Relaxed structures from a DFT study of Na on Mg's site next to Na on Mg's site in MgO (Fm-3m)

They can include metastable forms and reference structures, such as a clean host or a free molecule. Learned potentials proposed many of the starting structures, and made any amorphous part.

A periodic cell (Mg78Na2O80, charge -2), relaxed in DD-r2SCAN (33.3% exact exchange):
160
Lattice="4.1658 8.3316 -8.3316 8.3316 8.3316 4.1658 8.3316 -8.3316 4.1658" pbc="T T T"
Mg 4.148 6.264 -6.293
Mg 6.225 8.327 -6.27
O 6.266 6.246 -6.231
Mg 8.329 6.251 -6.249
O 8.345 8.33 -6.235
O 8.297 2.116 -4.166
Mg 10.427 2.088 -4.165
O 2.081 4.155 -4.152
Mg 4.158 4.172 -4.168
O 6.243 4.17 -4.163
Mg 8.325 4.167 -4.167
O 10.402 4.186 -4.165
O 8.331 6.25 -4.161
Mg 10.41 6.249 -4.165
Mg 6.238 6.252 -4.17
O 6.256 8.331 -4.151
Mg 8.323 8.331 -4.167
O 10.416 8.326 -4.162
O 8.319 10.402 -4.165
Mg 10.41 10.399 -4.166
O 10.407 12.379 -4.166
Mg 12.484 12.492 -4.165
O 4.173 6.238 -4.138
O 8.312 0.003 -2.069
Mg 10.429 -0.015 -2.128
O 2.084 2.083 -2.082
Mg 4.162 2.08 -2.077
O 6.245 2.084 -2.082
Mg 8.336 2.078 -2.092
O 10.41 2.102 -2.067
Mg 12.491 2.061 -2.104
O 14.581 2.085 -2.081
O 4.165 4.162 -2.081
Mg 6.247 4.163 -2.083
O 8.33 4.167 -2.084
Mg 10.416 4.165 -2.081
O 12.495 4.181 -2.072
Mg 14.579 4.166 -2.082
O 6.251 6.247 -2.085
Mg 8.333 6.245 -2.083
Mg 12.497 6.249 -2.081
O 10.418 6.251 -2.086
O 14.566 6.25 -2.096
Mg 16.686 6.253 -2.061
O 8.335 8.33 -2.087
Mg 10.415 8.331 -2.078
O 12.498 8.33 -2.085
Mg 14.582 8.329 -2.082
Mg 8.335 10.421 -2.087
O 10.414 10.4 -2.073
Mg 12.493 10.416 -2.081
O 14.577 10.412 -2.083
Mg 16.668 10.41 -2.074
Mg 10.419 12.519 -2.104
O 12.499 12.479 -2.067
Mg 14.574 12.502 -2.091
O 12.498 0.002 -1.972
Mg 6.252 -2.086 -0.004
O 8.317 -2.082 0.011
Mg 10.417 -2.079 0.01
O 2.2 0.007 0.002
Mg 4.181 0.004 0.002
O 6.249 0 0.002
Mg 8.336 -0.003 -0.007
O 10.4 0.011 0.026
Mg 12.489 -0.004 0.01
Mg 2.063 2.063 0.003
O 4.178 2.095 0.002
Mg 6.251 2.089 0.001
O 8.33 2.082 -0.002
Mg 10.416 2.078 -0.003
O 12.495 2.092 0.014
Mg 14.575 2.081 -0.004
Mg 4.17 4.168 0.005
O 6.25 4.157 -0.013
Mg 8.329 4.17 0.004
O 10.415 4.166 0.003
Mg 12.494 4.16 0
O 14.567 4.153 -0.001
Mg 16.682 4.186 -0.002
O 8.345 6.238 -0.025
O 12.495 6.249 -0.001
Mg 14.564 6.245 -0.001
O 16.545 6.242 -0.001
Mg 6.256 6.253 -0.009
Mg 10.408 6.251 0.008
Na 18.766 6.27 0
Mg 8.327 8.327 -0.009
O 10.427 8.331 -0.01
Mg 12.493 8.335 0.005
O 14.563 8.343 -0.003
Mg 16.658 8.319 -0.001
Na 20.807 8.311 0.001
O 18.618 8.46 0
Mg 10.408 10.413 0.003
O 12.496 10.415 0.004
Mg 14.576 10.419 -0.001
O 6.247 6.247 1.973
O 8.334 8.334 1.973
O 4.168 -4.163 2.084
Mg 6.252 -4.167 2.082
O 8.331 -4.151 2.074
Mg 10.41 -4.172 2.088
O 6.247 -2.081 2.086
Mg 8.33 -2.083 2.079
O 10.41 -2.081 2.088
Mg 12.497 -2.086 2.085
Mg 6.248 0 2.082
O 8.327 -0.002 2.087
Mg 10.412 0.003 2.084
O 12.494 0.002 2.086
Mg 14.579 0.004 2.082
Mg 4.166 2.083 2.083
O 6.25 2.068 2.073
Mg 8.328 2.084 2.082
O 10.415 2.082 2.085
Mg 12.498 2.086 2.084
O 14.58 2.086 2.082
O 8.334 4.147 2.069
O 4.164 4.164 2.082
Mg 6.254 4.188 2.105
Mg 10.409 4.171 2.093
O 12.499 4.165 2.083
Mg 14.583 4.169 2.078
O 16.66 4.166 2.083
O 10.433 6.246 2.07
O 14.567 6.247 2.092
Mg 8.316 6.264 2.129
Mg 12.495 6.251 2.087
Mg 16.684 6.254 2.059
Mg 10.392 8.327 2.107
O 12.509 8.333 2.075
Mg 14.581 8.329 2.079
O 18.743 6.247 2.194
O 14.572 0.011 4.139
O 8.338 -6.13 4.167
Mg 8.334 -4.15 4.167
O 10.426 -4.153 4.166
O 8.329 -2.077 4.164
Mg 10.422 -2.083 4.169
O 12.489 -2.083 4.153
Mg 8.335 0 4.166
O 10.413 -0.001 4.162
Mg 12.507 -0.004 4.171
O 8.342 2.063 4.166
Mg 10.42 2.082 4.168
O 12.502 2.079 4.164
Mg 14.587 2.077 4.169
O 16.664 2.094 4.153
O 10.447 4.132 4.167
Mg 12.5 4.161 4.167
O 14.581 4.165 4.163
Mg 16.668 4.167 4.164
O 8.459 6.121 4.167
O 12.514 6.237 4.17
Mg 10.419 6.262 4.168
O 12.479 0.003 6.232
O 14.578 2.102 6.234
Mg 14.596 -0.015 6.294
Mg 16.658 2.061 6.271

A periodic cell (Mg78Na2O80, charge -2), relaxed in r2SCAN:
160
Lattice="4.2038 8.4076 -8.4076 8.4076 8.4076 4.2038 8.4076 -8.4076 4.2038" pbc="T T T"
Mg 4.186 6.321 -6.35
O 6.323 6.303 -6.288
Mg 8.405 6.308 -6.306
Mg 6.282 8.403 -6.327
O 8.421 8.406 -6.292
O 8.373 2.136 -4.204
Mg 10.522 2.107 -4.203
O 2.1 4.192 -4.19
Mg 4.196 4.21 -4.206
O 6.3 4.208 -4.201
Mg 8.401 4.205 -4.205
O 10.497 4.224 -4.203
O 4.211 6.295 -4.176
Mg 6.295 6.309 -4.207
O 8.407 6.307 -4.199
Mg 10.505 6.306 -4.203
O 6.313 8.407 -4.189
Mg 8.399 8.407 -4.205
O 10.511 8.402 -4.2
O 8.394 10.496 -4.203
Mg 10.505 10.494 -4.204
O 10.501 12.492 -4.204
Mg 12.597 12.607 -4.203
O 8.388 0.003 -2.088
Mg 10.524 -0.015 -2.147
O 2.103 2.102 -2.101
Mg 4.2 2.099 -2.096
O 6.302 2.103 -2.101
Mg 8.412 2.097 -2.111
O 10.506 2.121 -2.086
Mg 12.605 2.08 -2.123
O 14.714 2.104 -2.1
O 4.203 4.2 -2.1
Mg 6.304 4.201 -2.102
O 8.406 4.205 -2.103
Mg 10.511 4.203 -2.1
O 12.609 4.219 -2.091
Mg 14.712 4.204 -2.101
O 6.308 6.304 -2.104
Mg 8.409 6.302 -2.102
O 10.513 6.308 -2.105
Mg 12.611 6.306 -2.1
O 14.699 6.307 -2.115
Mg 16.838 6.31 -2.08
O 8.411 8.406 -2.106
Mg 10.51 8.407 -2.097
O 12.612 8.406 -2.104
Mg 14.715 8.405 -2.101
Mg 8.411 10.516 -2.106
O 10.509 10.494 -2.092
Mg 12.607 10.511 -2.1
O 14.71 10.507 -2.102
Mg 16.82 10.505 -2.093
Mg 10.514 12.633 -2.123
O 12.613 12.593 -2.086
Mg 14.707 12.616 -2.11
O 12.611 0.002 -1.989
Mg 6.308 -2.106 -0.004
O 8.393 -2.101 0.011
Mg 10.512 -2.098 0.01
O 2.221 0.007 0.002
Mg 4.219 0.004 0.002
O 6.306 0 0.002
Mg 8.412 -0.003 -0.007
O 10.494 0.011 0.027
Mg 12.603 -0.005 0.01
Mg 2.082 2.082 0.003
O 4.216 2.115 0.002
Mg 6.308 2.108 0.001
O 8.405 2.101 -0.002
Mg 10.511 2.097 -0.003
O 12.609 2.111 0.014
Mg 14.708 2.1 -0.004
Mg 4.208 4.206 0.005
O 6.307 4.194 -0.013
Mg 8.405 4.209 0.004
O 10.51 4.204 0.003
Mg 12.608 4.198 0
O 14.7 4.191 -0.001
Mg 16.834 4.224 -0.002
Mg 6.313 6.31 -0.009
O 8.421 6.294 -0.026
Mg 10.504 6.308 0.008
O 12.61 6.306 -0.001
Mg 14.697 6.302 -0.001
O 16.695 6.299 -0.001
Na 18.937 6.327 0
Mg 8.404 8.403 -0.009
O 10.523 8.407 -0.01
Mg 12.607 8.411 0.005
O 14.696 8.42 -0.003
Mg 16.81 8.395 -0.001
Na 20.998 8.387 0.001
O 18.787 8.537 0
Mg 10.503 10.508 0.003
O 12.61 10.511 0.004
Mg 14.709 10.514 -0.001
O 6.304 6.304 1.99
O 8.41 8.409 1.991
O 4.206 -4.201 2.103
Mg 6.309 -4.205 2.101
O 8.407 -4.189 2.093
Mg 10.505 -4.21 2.107
O 6.304 -2.1 2.105
Mg 8.406 -2.102 2.098
O 10.505 -2.1 2.107
Mg 12.611 -2.105 2.104
Mg 6.305 0 2.101
O 8.403 -0.002 2.106
Mg 10.507 0.003 2.103
O 12.608 0.002 2.105
Mg 14.712 0.004 2.101
Mg 4.204 2.101 2.102
O 6.307 2.087 2.092
Mg 8.404 2.103 2.101
O 10.509 2.101 2.104
Mg 12.612 2.105 2.103
O 14.713 2.106 2.101
O 4.202 4.202 2.101
Mg 6.311 4.226 2.124
O 8.41 4.185 2.087
Mg 10.504 4.209 2.112
O 12.613 4.203 2.102
Mg 14.716 4.207 2.097
O 16.813 4.204 2.102
Mg 8.392 6.321 2.148
O 10.528 6.303 2.089
Mg 12.609 6.308 2.106
O 14.7 6.304 2.112
Mg 16.836 6.311 2.078
Mg 10.487 8.403 2.126
O 12.624 8.409 2.093
Mg 14.714 8.405 2.098
O 18.914 6.304 2.214
O 8.414 -6.186 4.205
Mg 8.411 -4.189 4.205
O 10.522 -4.191 4.204
O 8.405 -2.096 4.201
Mg 10.517 -2.102 4.206
O 12.603 -2.102 4.19
Mg 8.411 0 4.204
O 10.508 -0.001 4.2
Mg 12.621 -0.004 4.209
O 14.705 0.011 4.177
O 8.419 2.082 4.204
Mg 10.515 2.101 4.206
O 12.616 2.098 4.202
Mg 14.72 2.096 4.207
O 16.816 2.114 4.191
O 10.543 4.17 4.205
Mg 12.614 4.199 4.206
O 14.714 4.203 4.201
Mg 16.82 4.205 4.202
O 8.536 6.176 4.205
Mg 10.513 6.319 4.206
O 12.628 6.294 4.208
O 12.593 0.003 6.289
O 14.711 2.121 6.291
Mg 16.81 2.08 6.328
Mg 14.73 -0.016 6.351

A periodic cell (Mg78Na2O80, net moment 2 μB), relaxed in HSEsol:
160
Lattice="4.1752 8.3503 -8.3503 8.3503 8.3503 4.1752 8.3503 -8.3503 4.1752" pbc="T T T"
Mg 4.163 6.276 -6.275
O 6.257 6.295 -6.251
Mg 6.262 8.361 -6.265
O 8.345 8.353 -6.263
Mg 8.351 10.437 -6.26
O 8.351 2.081 -4.169
Mg 10.443 2.081 -4.171
O 12.528 2.085 -4.173
O 6.256 4.116 -4.234
Mg 4.161 4.166 -4.184
Mg 8.357 4.159 -4.19
O 10.434 4.172 -4.179
Mg 12.516 4.165 -4.167
O 8.331 6.248 -4.18
O 4.174 6.258 -4.169
Mg 6.259 6.292 -4.185
Mg 10.427 6.257 -4.17
O 12.52 6.255 -4.168
O 10.404 8.338 -4.185
O 6.263 8.353 -4.174
Mg 8.344 8.351 -4.178
Mg 12.466 8.351 -4.172
O 8.344 10.438 -4.173
Mg 10.412 10.442 -4.175
O 12.435 10.421 -4.153
O 10.429 12.533 -4.173
O 12.514 14.628 -4.176
Mg 14.61 12.63 -2.161
Mg 6.258 -0.022 -2.056
O 8.356 -0.001 -2.075
Mg 10.433 0.002 -2.099
O 12.524 0.003 -2.088
O 2.085 2.085 -2.087
Mg 4.164 2.076 -2.075
O 6.255 2.098 -2.058
Mg 8.354 2.081 -2.08
O 10.435 2.09 -2.094
Mg 12.525 2.088 -2.087
O 14.614 2.081 -2.086
Mg 14.612 4.143 -2.064
O 4.174 4.18 -2.091
Mg 6.261 4.163 -2.055
O 8.335 4.169 -2.101
Mg 10.437 4.18 -2.091
O 12.515 4.162 -2.09
O 14.613 6.142 -2.079
O 6.26 6.24 -2.109
Mg 8.347 6.253 -2.091
O 10.425 6.256 -2.094
Mg 12.535 6.269 -2.082
Mg 16.69 6.269 -2.082
O 8.344 8.345 -2.092
Mg 10.412 8.348 -2.087
Na 14.611 8.331 -2.068
Mg 6.271 8.359 -2.091
O 12.434 8.37 -2.105
Mg 8.344 10.446 -2.085
Mg 12.463 10.44 -2.085
O 10.405 10.456 -2.07
Mg 10.425 12.535 -2.097
O 12.514 12.537 -2.088
O 14.609 10.61 -1.915
O 10.438 -4.152 0.023
Mg 6.261 -2.092 0.006
O 8.364 -2.081 0.016
Mg 10.437 -2.075 -0.031
O 2.084 0.007 0
Mg 4.173 0 0.002
O 6.263 -0.002 0.008
Mg 8.344 0.007 -0.005
O 10.444 -0.01 -0.028
Mg 12.534 0.012 -0.01
Mg 2.086 2.077 0.005
O 4.174 2.085 0.002
Mg 6.266 2.085 0.014
O 8.342 2.089 -0.01
Mg 10.441 2.11 -0.03
O 12.536 2.087 -0.012
Mg 14.611 2.091 0.009
Mg 4.185 4.163 0.014
O 6.264 4.174 0.005
Mg 8.356 4.171 0.005
O 10.435 4.189 -0.016
Mg 12.525 4.176 0
O 14.612 4.164 0.018
Mg 16.694 4.181 0
Mg 6.273 6.253 0.012
O 8.348 6.254 -0.005
Mg 10.438 6.262 -0.004
O 12.524 6.263 -0.002
Mg 14.61 6.27 -0.006
O 16.7 6.266 -0.001
Mg 18.786 6.265 -0.007
Mg 8.355 8.343 -0.001
Mg 12.533 8.343 -0.008
Mg 16.686 8.345 -0.01
O 10.428 8.35 0.001
O 18.791 8.352 0.005
Mg 10.427 10.43 0.005
O 12.513 10.436 0.011
O 14.609 8.342 0.121
Mg 14.608 10.363 0.104
Mg 10.441 0.075 1.986
O 10.44 2.096 1.969
O 4.178 -4.168 2.082
Mg 6.271 -4.169 2.084
O 8.367 -4.16 2.095
Mg 10.439 -4.204 2.099
Mg 4.183 -2.077 2.081
O 6.265 -2.085 2.094
Mg 8.341 -2.071 2.104
Mg 12.537 -2.078 2.099
O 10.442 -2.028 2.149
Mg 6.255 0.007 2.086
O 8.347 0.007 2.084
O 12.536 0.002 2.079
O 6.257 2.086 2.085
Mg 8.363 2.093 2.099
Mg 12.516 2.095 2.098
O 14.621 2.088 2.089
O 4.184 4.161 2.09
Mg 6.263 4.173 2.097
O 8.349 4.172 2.09
Mg 10.439 4.168 2.096
O 12.525 4.175 2.091
Mg 14.611 4.176 2.094
O 16.701 4.184 2.095
O 14.614 6.249 2.106
O 6.27 6.256 2.088
Mg 8.355 6.258 2.089
O 10.436 6.275 2.072
Mg 12.524 6.263 2.089
Mg 16.693 6.268 2.085
O 18.784 6.264 2.085
Mg 10.437 8.347 2.08
O 8.354 8.351 2.087
O 12.513 8.351 2.101
O 10.439 -0.172 4.005
Mg 8.347 -8.349 4.174
O 10.441 -4.207 4.166
O 12.535 -2.099 4.178
Mg 12.585 -0.002 4.175
O 14.643 -0.018 4.16
Na 10.437 2.108 4.158
O 12.614 2.068 4.194
Mg 14.637 2.091 4.177
O 16.705 2.093 4.182
Mg 8.358 4.169 4.171
Mg 12.514 4.169 4.172
O 14.624 4.182 4.183
Mg 16.701 4.185 4.18
O 10.435 4.296 4.169
Mg 10.437 6.295 4.154
O 12.534 6.276 4.18
Mg 10.439 -2.192 4.251
O 12.613 0.018 6.242
Mg 14.637 -0.004 6.265
Mg 12.583 2.087 6.262
O 14.644 2.101 6.275
Mg 16.704 2.087 6.268

A periodic cell (Mg78Na2O80, charge -1, net moment 1 μB), relaxed in HSEsol:
160
Lattice="4.1752 8.3503 -8.3503 8.3503 8.3503 4.1752 8.3503 -8.3503 4.1752" pbc="T T T"
O 6.272 6.266 -6.254
Mg 8.36 6.27 -6.251
Mg 6.248 8.356 -6.271
Mg 8.349 10.438 -6.262
Mg 4.17 6.267 -6.201
O 8.364 8.348 -6.25
O 8.323 2.114 -4.181
Mg 10.454 2.091 -4.177
O 2.088 4.163 -4.161
Mg 4.165 4.17 -4.162
O 6.256 4.18 -4.175
Mg 8.346 4.174 -4.176
O 10.423 4.192 -4.179
Mg 6.263 6.269 -4.164
O 8.349 6.262 -4.172
Mg 10.436 6.261 -4.174
O 10.437 8.341 -4.172
Mg 12.524 8.339 -4.174
O 6.268 8.35 -4.159
Mg 8.341 8.35 -4.174
O 8.334 10.425 -4.173
Mg 10.416 10.406 -4.175
O 10.431 12.403 -4.175
Mg 12.452 12.422 -4.174
O 4.187 6.249 -4.138
O 8.34 -0.001 -2.078
Mg 10.454 -0.016 -2.126
O 2.089 2.085 -2.087
Mg 4.174 2.084 -2.082
O 6.263 2.087 -2.089
Mg 8.357 2.079 -2.1
O 10.438 2.1 -2.076
Mg 12.521 2.071 -2.109
O 14.612 2.087 -2.085
O 4.175 4.17 -2.084
Mg 6.262 4.17 -2.088
O 8.35 4.173 -2.093
Mg 10.441 4.172 -2.091
O 12.522 4.188 -2.077
Mg 14.611 4.175 -2.087
O 6.265 6.262 -2.087
Mg 8.353 6.259 -2.092
O 10.442 6.263 -2.093
Mg 12.527 6.261 -2.088
O 14.6 6.263 -2.1
Mg 16.718 6.265 -2.068
O 8.351 8.349 -2.091
Mg 10.438 8.348 -2.084
O 12.527 8.347 -2.089
Mg 14.614 8.343 -2.086
Mg 8.35 10.443 -2.09
O 10.438 10.423 -2.078
Mg 12.517 10.427 -2.075
O 14.604 10.449 -2.1
Mg 16.703 10.436 -2.079
Mg 10.433 12.538 -2.096
O 12.521 12.515 -2.08
Mg 14.599 12.538 -2.076
O 12.531 -0.02 -1.984
Mg 6.277 -2.086 -0.005
O 8.344 -2.087 0.006
Mg 10.436 -2.086 0.019
O 2.209 0.006 0.002
Mg 4.207 0.021 0.001
O 6.27 0.001 0
Mg 8.358 -0.004 -0.009
O 10.428 0.011 0.026
Mg 12.518 0.003 0.02
Mg 2.072 2.076 0.002
O 4.189 2.1 0.002
Mg 6.267 2.092 -0.003
O 8.352 2.087 -0.002
Mg 10.439 2.083 -0.006
O 12.52 2.096 0.014
Mg 14.606 2.087 -0.001
Mg 4.178 4.176 0.004
O 6.266 4.166 -0.013
Mg 8.346 4.169 -0.012
O 10.435 4.178 0.003
Mg 12.522 4.17 -0.003
O 14.596 4.162 0.003
Mg 16.711 4.19 -0.002
O 8.367 6.249 -0.034
Mg 6.263 6.266 -0.017
Mg 10.443 6.268 -0.008
O 12.523 6.262 0
Mg 14.598 6.259 -0.004
O 16.583 6.253 -0.003
Na 18.779 6.264 -0.001
O 10.451 8.349 -0.01
Mg 16.698 8.334 -0.004
Mg 8.347 8.354 -0.017
Mg 12.525 8.354 0.003
O 14.599 8.363 -0.007
O 18.683 8.456 -0.002
Mg 10.431 10.435 0.004
O 12.525 10.439 0.003
Mg 14.611 10.44 0
O 6.283 6.257 1.985
Mg 8.346 6.267 2.028
O 8.356 8.331 1.985
Mg 6.271 -4.176 2.089
O 8.35 -4.162 2.078
Mg 10.433 -4.182 2.095
O 6.263 -2.087 2.089
Mg 8.35 -2.089 2.085
O 10.436 -2.087 2.094
Mg 12.525 -2.092 2.096
Mg 6.265 -0.002 2.086
O 8.348 -0.003 2.09
Mg 10.435 -0.001 2.09
O 12.52 0.007 2.096
Mg 14.611 0.007 2.089
O 6.265 2.073 2.078
Mg 8.343 2.077 2.075
O 10.431 2.1 2.103
Mg 12.521 2.096 2.09
O 14.607 2.095 2.092
O 4.175 4.173 2.088
Mg 6.258 4.188 2.097
O 8.347 4.165 2.082
Mg 10.423 4.189 2.078
O 12.512 4.181 2.101
Mg 14.619 4.18 2.082
O 16.701 4.175 2.089
O 10.448 6.266 2.084
Mg 12.535 6.27 2.08
O 14.602 6.261 2.096
Mg 16.72 6.266 2.064
Mg 14.619 8.348 2.081
Mg 10.425 8.355 2.099
O 12.539 8.351 2.079
O 18.809 6.256 2.19
Na 8.349 -8.341 4.175
O 8.359 -6.145 4.174
Mg 8.354 -4.159 4.176
O 10.451 -4.164 4.176
O 8.348 -2.084 4.172
Mg 10.445 -2.091 4.179
O 12.521 -2.088 4.167
O 10.436 -0.003 4.173
Mg 12.531 -0.005 4.181
O 14.601 0.014 4.153
O 8.357 2.055 4.176
Mg 10.429 2.06 4.178
O 12.502 2.112 4.176
Mg 14.62 2.086 4.179
O 16.701 2.096 4.166
O 10.38 4.232 4.176
Mg 12.555 4.185 4.177
O 14.616 4.176 4.173
Mg 16.707 4.176 4.176
O 8.524 6.089 4.176
Mg 10.54 6.336 4.178
O 12.555 6.255 4.179
O 12.511 0.004 6.245
O 14.609 2.103 6.246
Mg 14.629 -0.015 6.298
Mg 16.697 2.071 6.283
O 12.514 4.183 6.251

A periodic cell (Mg78Na2O80, charge -2), relaxed in HSEsol:
160
Lattice="4.1752 8.3503 -8.3503 8.3503 8.3503 4.1752 8.3503 -8.3503 4.1752" pbc="T T T"
Mg 4.158 6.278 -6.306
Mg 8.348 6.265 -6.263
Mg 6.239 8.346 -6.283
O 6.28 6.26 -6.245
O 8.364 8.349 -6.249
O 8.316 2.121 -4.176
Mg 10.45 2.094 -4.175
O 2.086 4.164 -4.161
Mg 4.167 4.181 -4.178
O 6.257 4.18 -4.173
Mg 8.344 4.177 -4.177
O 10.426 4.195 -4.174
Mg 6.252 6.266 -4.179
O 8.35 6.264 -4.17
Mg 10.434 6.263 -4.175
O 10.439 8.345 -4.172
O 6.27 8.35 -4.161
Mg 8.342 8.35 -4.177
O 8.337 10.425 -4.174
Mg 10.434 10.422 -4.175
O 10.43 12.406 -4.175
Mg 12.512 12.52 -4.174
O 4.182 6.252 -4.148
O 8.33 0.003 -2.074
Mg 10.452 -0.015 -2.132
O 2.089 2.088 -2.087
Mg 4.171 2.084 -2.081
O 6.259 2.088 -2.087
Mg 8.355 2.083 -2.096
O 10.434 2.107 -2.072
Mg 12.519 2.066 -2.108
O 14.614 2.09 -2.085
O 4.174 4.172 -2.085
Mg 6.261 4.172 -2.088
O 8.349 4.176 -2.089
Mg 10.44 4.174 -2.085
O 12.523 4.19 -2.077
Mg 14.612 4.176 -2.087
O 6.265 6.261 -2.089
Mg 8.351 6.259 -2.088
O 10.441 6.265 -2.09
Mg 12.525 6.263 -2.085
O 14.599 6.264 -2.101
Mg 16.723 6.267 -2.066
O 8.353 8.349 -2.092
O 12.526 8.349 -2.09
Mg 14.615 8.348 -2.087
Mg 10.439 8.35 -2.083
Mg 8.353 10.444 -2.092
O 10.438 10.423 -2.078
Mg 12.521 10.439 -2.086
O 14.61 10.435 -2.088
Mg 16.706 10.433 -2.079
Mg 10.442 12.547 -2.108
O 12.527 12.507 -2.071
Mg 14.607 12.53 -2.095
O 12.526 0.002 -1.976
Mg 6.266 -2.091 -0.004
O 8.336 -2.087 0.011
Mg 10.441 -2.083 0.011
O 2.206 0.007 0.002
Mg 4.191 0.004 0.002
O 6.263 0 0.002
Mg 8.355 -0.003 -0.007
O 10.423 0.011 0.026
Mg 12.517 -0.005 0.011
Mg 2.068 2.068 0.003
O 4.187 2.1 0.002
Mg 6.265 2.093 0.001
O 8.348 2.087 -0.002
Mg 10.439 2.083 -0.003
O 12.523 2.097 0.014
Mg 14.608 2.085 -0.004
Mg 4.179 4.178 0.005
O 6.264 4.166 -0.013
Mg 8.348 4.18 0.004
O 10.439 4.176 0.003
Mg 12.522 4.17 0
O 14.6 4.163 -0.001
Mg 16.719 4.195 -0.002
Mg 6.27 6.267 -0.01
O 8.364 6.252 -0.025
Mg 10.432 6.265 0.008
O 12.524 6.263 -0.001
Mg 14.596 6.259 -0.001
O 16.581 6.256 -0.001
Na 18.809 6.284 0
Mg 8.346 8.346 -0.01
O 10.451 8.35 -0.01
Mg 16.695 8.338 -0.001
Na 20.854 8.329 0.001
Mg 12.521 8.354 0.005
O 14.596 8.362 -0.003
O 18.659 8.479 0
Mg 10.432 10.436 0.003
O 12.524 10.439 0.004
Mg 14.609 10.443 -0.001
O 6.261 6.261 1.977
O 8.352 8.352 1.977
O 4.177 -4.173 2.089
Mg 6.266 -4.177 2.087
O 8.349 -4.16 2.079
Mg 10.434 -4.181 2.093
O 6.261 -2.086 2.091
Mg 8.348 -2.087 2.084
O 10.434 -2.086 2.093
Mg 12.525 -2.091 2.09
Mg 6.262 0 2.086
O 8.346 -0.002 2.092
Mg 10.436 0.003 2.089
O 12.522 0.002 2.091
Mg 14.612 0.004 2.086
Mg 4.175 2.087 2.088
O 6.264 2.073 2.078
Mg 8.347 2.089 2.086
O 10.438 2.086 2.09
Mg 12.526 2.091 2.089
O 14.613 2.091 2.086
O 4.173 4.173 2.086
Mg 6.268 4.197 2.11
O 8.353 4.156 2.073
Mg 10.432 4.18 2.098
O 12.528 4.174 2.088
Mg 14.616 4.178 2.082
O 16.698 4.175 2.088
Mg 8.335 6.278 2.133
O 10.457 6.26 2.075
Mg 12.523 6.265 2.092
O 14.6 6.261 2.097
Mg 16.722 6.268 2.064
Mg 10.416 8.345 2.112
Mg 14.614 8.348 2.084
O 12.538 8.352 2.079
O 18.785 6.261 2.199
O 14.604 0.011 4.149
O 8.357 -6.144 4.176
Mg 8.353 -4.159 4.176
O 10.45 -4.162 4.175
O 8.348 -2.082 4.173
Mg 10.445 -2.087 4.178
O 12.517 -2.087 4.162
Mg 8.353 0 4.176
O 10.437 -0.001 4.171
Mg 12.535 -0.004 4.18
O 8.361 2.068 4.175
Mg 10.443 2.086 4.178
O 12.53 2.083 4.174
Mg 14.62 2.082 4.179
O 16.701 2.099 4.162
O 10.471 4.141 4.177
Mg 12.529 4.17 4.177
O 14.614 4.174 4.172
Mg 16.706 4.177 4.173
O 8.478 6.134 4.176
Mg 10.443 6.275 4.177
O 12.542 6.251 4.179
O 12.507 0.003 6.246
O 14.61 2.107 6.248
Mg 14.629 -0.015 6.307
Mg 16.695 2.066 6.285
